Simulation summary

Compound & Symmetry & System & Functional & Result \\
\hline
Ga4AlAs3Sb2 & R3m & -1.2% biaxial strain in the (10-10) plane & PBEsol & E(ε) − E(0) 2.394 meV per atom; mean biaxial stress (tension positive) -1.414 GPa \\
rhombohedral AsCdInS & R3m, No. 160 & +1.5% uniaxial strain along [0001] & PBEsol & E(ε) − E(0) 1.177 meV per atom; σ (uniaxial, tension positive) 1.192 GPa \\